Simulation summary

Task: estimate the r2SCAN result for the (0001) face of Y5N4 (P-3m1).
Answer: surface energy 1.02 J/m2

Q: What does r2SCAN give for Ca4GeN4 (P-1)?
A: The energy of formation is -0.98 eV/atom.

Q: What does PBEsol give for MgTi4N5 (I4/m)?
A: The phonon-limited resistivity at 300 K along the best direction is 13.92 μΩ cm, the ratio of the highest to the lowest resistivity by direction is 1.96, the phonon-limited resistivity at 77 K by Ziman's formula is 1.12 μΩ cm, the rise of the phonon-limited resistivity with temperature at 300 K is 0.470 % per K, the Drude lifetime of the electrons at 300 K is 9.0 fs and the plasma energy in PBEsol is 5.12 eV.

Task: estimate the r2SCAN result for the (133) face of Ca2NiRh4B4 (Fmmm) (spin-restricted).
Answer: work function 3.91 eV